Computed values

MgPtF6 (R-3), at 600 K by r²SCAN => frequency ω at which the normalized cumulative κ_L of 100 nm grains reaches 50% 66 cm-1, frequency ω at which the normalized cumulative κ_L of 100 nm grains reaches 90% 223 cm-1